Computed values

Task: estimate the HSE06 result for an Ag<sub>2</sub>GaBS<sub>4</sub>(100) slab in No. 82 (slab thickness = 8.2 Å).
Answer: surface energy σ 0.59 J m-2

Task: estimate the PBEsol result for a BaGa(11-20) slab in No. 194 (slab thickness = 11.2 Å).
Answer: surface energy σ 0.55 J m-2

Q: What does r2SCAN give for WRb2Br6 (1 1 1) in Fm-3m, #225 (17.9 Å film)?
A: The surface energy σ is 0.09 J m-2.

Task: estimate the optB86b-vdW result for a ZrNbN(101) slab in No. 129 (slab thickness = 9.1 Å) (remark: doubtful: it includes the strain energy of another functional's geometry).
Answer: surface energy σ 2.83 J m-2

Q: What does HSE06 give for the (001) surface plane of Ag<sub>2</sub>SO<sub>3</sub> (silver sulfite) in No. 14 (slab thickness = 14.1 Å)?
A: The surface energy σ is 0.21 J m-2.

Q: What does SevenNet-0 (machine-learned potential) give for the (11-20) surface of Ta4Al2CN in P-3m1 (7.5 Å film)?
A: The surface energy σ is 2.18 J m-2.

Task: estimate the SevenNet-0 (machine-learned potential) result for the (110) surface of CrMnIrSi in F-43m (4.1 Å film).
Answer: surface energy σ 1.51 J m-2

Task: estimate the PBEsol result for a Hf<sub>2</sub>Ge(100) slab in No. 140 (slab thickness = 13.1 Å).
Answer: surface energy σ 2.63 J m-2

Q: What does PBEsol give for the (0001) surface of RhPd3As8 in R-3 (10.4 Å film) (remark: doubtful: the cells may differ in a second way, such as a distortion that only some of them made, so their differences needn't come from the stated change)?
A: The surface energy σ is 1.25 J m-2.

Task: estimate the PET-OMat-S (machine-learned potential) result for the (001) surface of TaCo2B4 in Immm (6.2 Å film).
Answer: surface energy σ 2.37 J m-2

Q: What does PET-OMat-S (machine-learned potential) give for a Rb<sub>2</sub>TlBr<sub>3</sub>(001) slab in No. 71 (slab thickness = 21.5 Å)?
A: The surface energy σ is 0.16 J m-2.

Task: estimate the r2SCAN result for the (100) surface of Ti5WZn2 in I4/mmm (4.5 Å film).
Answer: surface energy σ 2.04 J m-2

Task: estimate the PBEsol result for the (10-10) surface of Sc3RhAl3Sn2 in P-62m (18.0 Å film).
Answer: surface energy σ 1.21 J m-2

Q: What does PBEsol give for a PdAu<sub>3</sub>Sn<sub>6</sub>(001) slab in No. 14 (slab thickness = 4.8 Å)?
A: The surface energy σ is 0.59 J m-2.

Task: estimate the PBEsol result for the (110) surface of TiTaNb2N4 in P4mm (10.8 Å film).
Answer: surface energy σ 1.45 J m-2

Task: estimate the vdW-DF3-opt1 result for a VMo(100) slab in No. 59 (slab thickness = 9.2 Å) (remark: doubtful: it includes the strain energy of another functional's geometry).
Answer: surface energy σ 3.38 J m-2